{"formula": "wurtzite GaN", "sg": "P63mc", "case": "Mg on Ga's site next to S on N's site, in its lowest form at each charge", "xc": "DD-r²SCAN", "remark": "not checked against measurements", "relaxation volume (charge 0) [Å³]": 14.1, "slope of the formation energy with tensile biaxial strain in the (001) plane (charge 0) [meV/%]": -323, "slope of the formation energy with tensile strain under uniaxial stress along [100] (charge 0) [meV/%]": -109}
{"formula": "m-HfO2", "case": "F_i–S_O center, energetically preferred configuration in each charge state", "xc": "r2SCAN meta-GGA", "remark": "not checked against measurements", "relaxation volume (charge +1, Fermi level at the valence band top) [Å³]": 16.3, "relaxation volume (charge +1, Fermi level at the conduction band bottom) [Å³]": 17.2, "slope of the formation energy with tensile biaxial strain in the (001) plane (charge +1, Fermi level at the valence band top) [meV/%]": -104, "slope of the formation energy with tensile strain under uniaxial stress along [100] (charge +1, Fermi level at the valence band top) [meV/%]": -82}
{"formula": "zinc-blende GaP", "sg": "F-43m", "case": "Rh on Ga's site, in its lowest form at each charge", "xc": "HSE06 hybrid DFT", "remark": "not checked against measurements", "relaxation volume (charge +1, Fermi level at the valence band top) [Å³]": -3.6, "relaxation volume (charge +1, Fermi level at the conduction band bottom) [Å³]": -6.8, "slope of the formation energy with tensile biaxial strain in the (001) plane (charge +1, Fermi level at the valence band top, minimum over orientations) [meV/%]": -15, "slope of the formation energy with tensile biaxial strain in the (001) plane (charge +1, Fermi level at the valence band top, maximum over orientations) [meV/%]": 41, "slope of the formation energy with tensile strain under uniaxial stress along [110] (charge +1, Fermi level at the valence band top, minimum over orientations) [meV/%]": -43, "slope of the formation energy with tensile strain under uniaxial stress along [110] (charge +1, Fermi level at the valence band top, maximum over orientations) [meV/%]": 29}